Computed values

ScBN2 (space group R3m) by HSE06 => calculated smallest direct gap 3.303 eV
RhIr2Mg3 (space group P4/mmm) by HSE06 => energy of formation -0.43 eV/atom